First-principles data

At the r2SCAN+rVV10 with HSE06 band edges level, the rhombohedral boron subarsenide (10-11)/matlockite-type barium hydride chloride (001) heterojunction shows a valence offset (film less substrate) of 1.00 eV and a conduction offset (film less substrate) of -0.04 eV. According to r2SCAN+rVV10 with HSE06 band edges, the cubic cadmium sulfide (111)A/hexagonal CaAgP(10-10) heterojunction has a valence offset (film less substrate) of -1.99 eV and a conduction offset (film less substrate) of -0.02 eV. According to r2SCAN+rVV10 with HSE06 band edges, Cmc21 Ge2ON2(110) on F-43m AlP(110) has a valence offset (film less substrate) of -1.69 eV and a conduction offset (film less substrate) of 0.50 eV. According to r2SCAN+rVV10 with HSE06 band edges, F-43m ZnTe(110) on Pnma YAlO3(001) has a valence offset (film less substrate) of 3.29 eV and a conduction offset (film less substrate) of -2.03 eV. At the r2SCAN+rVV10 with HSE06 band edges level, the tetragonal Sr2ZnN2(001)/orthorhombic calcium titanate (010) heterojunction shows a valence offset (film less substrate) of 1.52 eV and a conduction offset (film less substrate) of -0.78 eV. According to r2SCAN+rVV10 with HSE06 band edges, the rhombohedral barium hexafluoronickelate(IV) (11-20)/orthorhombic Rb2PtS2(011) heterojunction has a valence offset (film less substrate) of -3.13 eV and a conduction offset (film less substrate) of -1.56 eV. At the r2SCAN+rVV10 with HSE06 band edges level, the hexagonal lanthanum bromide (10-10)/orthorhombic ruthenium diphosphide (010) heterojunction shows a valence offset (film less substrate) of -1.35 eV and a conduction offset (film less substrate) of 2.01 eV. According to r2SCAN+rVV10 with HSE06 band edges, P-4m2 HgCdTe2(100) [zincblende (110)] on R-3c Al2O3(01-12) has a valence offset (film less substrate) of 3.18 eV and a conduction offset (film less substrate) of -4.58 eV. According to r2SCAN+rVV10 with HSE06 band edges, P2/c InNbO4(110) on P3121 Se(10-10) has a valence offset (film less substrate) of -2.31 eV and a conduction offset (film less substrate) of 0.98 eV. At the HSE06 level, the tetragonal zinc silicon arsenide (101)/tetragonal silver aluminum sulfide (101) heterojunction (remark: this method missed its lab check) shows a valence offset (film less substrate) of 0.93 eV and a conduction offset (film less substrate) of -0.56 eV. At the r2SCAN+rVV10 with HSE06 band edges level, the tetragonal AlInAs2(112) [zincblende (110)]/tetragonal silver indium sulfide (110) heterojunction, coincidence cell 3 (remark: not checked against measurements) shows a valence offset (film less substrate) of 0.80 eV and a conduction offset (film less substrate) of 0.74 eV. According to r2SCAN+rVV10 with HSE06 band edges, the cubic rubidium selenide (110)/monoclinic gallium oxide (100) heterojunction has a valence offset (film less substrate) of 2.18 eV and a conduction offset (film less substrate) of 0.65 eV. At the r2SCAN+rVV10 with HSE06 band edges level, the cubic aluminum phosphide (110)/cubic aluminum arsenide (110) heterojunction shows a valence offset (film less substrate) of -0.74 eV. At the r2SCAN+rVV10 with HSE06 band edges level, the tetragonal germanium dioxide (100)/rhombohedral ZnPtF6(11-20) heterojunction shows a valence offset (film less substrate) of 0.50 eV and a conduction offset (film less substrate) of -0.02 eV. At the r2SCAN+rVV10 with HSE06 band edges level, the orthorhombic strontium pyroniobate (010)/orthorhombic perovskite yttrium scandate (001) heterojunction shows a valence offset (film less substrate) of -1.90 eV and a conduction offset (film less substrate) of -4.15 eV. According to r2SCAN+rVV10 with HSE06 band edges, P2/c ZnWO4(010) on I-42d SiO2(001) has a valence offset (film less substrate) of -0.06 eV and a conduction offset (film less substrate) of -3.54 eV. At the r2SCAN+rVV10 with HSE06 band edges level, the tetragonal tellurium dioxide (110)/trigonal magnesium bromide (0001) heterojunction shows a valence offset (film less substrate) of 1.69 eV and a conduction offset (film less substrate) of 0.35 eV. According to r2SCAN+rVV10 with HSE06 band edges, the tetragonal strontium peroxide (001)/cubic strontium titanate (100) heterojunction has a valence offset (film less substrate) of 0.70 eV and a conduction offset (film less substrate) of 2.07 eV. At the r2SCAN+rVV10 with HSE06 band edges level, the tetragonal terbium phosphate (100)/cubic spinel zinc thioaluminate (111) heterojunction (remark: 4f levels left out) shows a valence offset (film less substrate) of -2.71 eV and a conduction offset (film less substrate) of 1.79 eV. According to r2SCAN+rVV10 with HSE06 band edges, P63/mmc WSe2(0001) on Pnma LaYO3(100) has a valence offset (film less substrate) of 1.37 eV and a conduction offset (film less substrate) of -3.57 eV. According to r2SCAN+rVV10 with HSE06 band edges, the orthorhombic Sr2In2O5(100)/cubic lead titanate (110) heterojunction has a valence offset (film less substrate) of 0.26 eV and a conduction offset (film less substrate) of -0.14 eV. At the r2SCAN+rVV10 with HSE06 band edges level, P63/mmc InSe(0001) on I4/mmm Ca4Bi2O(001) shows a valence offset (film less substrate) of -1.76 eV and a conduction offset (film less substrate) of -1.56 eV. At the r2SCAN+rVV10 with HSE06 band edges level, the cubic ScPtSb(110)/tetragonal palladium sulfide (101) heterojunction shows a valence offset (film less substrate) of 1.07 eV and a conduction offset (film less substrate) of 0.96 eV. According to r2SCAN+rVV10 with dielectric-dependent hybrid r2SCAN band edges, the tetragonal copper aluminum diselenide (110)/tetragonal magnesium silicon arsenide (110) heterojunction (remark: this method missed its lab check) has a valence offset (film less substrate) of -0.13 eV and a conduction offset (film less substrate) of 0.45 eV. According to r2SCAN+rVV10 with HSE06 band edges, the tetragonal CuBSe2(101)/zinc-blende boron nitride (110) heterojunction has a valence offset (film less substrate) of 3.10 eV and a conduction offset (film less substrate) of -0.35 eV. At the r2SCAN+rVV10 with HSE06 band edges level, the tetragonal BaCu2O2(100)/trigonal MgBe2N2(0001) heterojunction shows a valence offset (film less substrate) of -0.05 eV and a conduction offset (film less substrate) of -2.89 eV. According to r2SCAN+rVV10 with HSE06 band edges, P21/m ZrS3(001) on F-43m InAs(110) has a valence offset (film less substrate) of -1.34 eV and a conduction offset (film less substrate) of 0.34 eV. According to r2SCAN+rVV10 with HSE06 band edges, the orthorhombic scandium(III) sulfide (001)/orthorhombic copper antimony disulfide (001) heterojunction has a valence offset (film less substrate) of -0.64 eV and a conduction offset (film less substrate) of -0.34 eV. At the r2SCAN+rVV10 with HSE06 band edges level, the cubic cadmium sulfide (110)/tetragonal zinc cyanamide (110) heterojunction shows a valence offset (film less substrate) of 0.16 eV and a conduction offset (film less substrate) of -2.65 eV. At the r2SCAN+rVV10 with HSE06 band edges level, Pnnm PtO2(110) on P-1 In4Sn3O12(01-1) shows a valence offset (film less substrate) of 0.96 eV and a conduction offset (film less substrate) of 0.29 eV. According to r2SCAN+rVV10 with dielectric-dependent hybrid r2SCAN band edges, the cubic indium arsenide (110)/cubic zinc telluride (110) heterojunction has a valence offset (film less substrate) of 0.25 eV. According to r2SCAN+rVV10 with HSE06 band edges, the orthorhombic gadolinium scandate (110)/orthorhombic AlInN2(010) [wurtzite (10-10)] heterojunction (remark: 4f levels left out) has a valence offset (film less substrate) of -1.72 eV and a conduction offset (film less substrate) of 2.05 eV.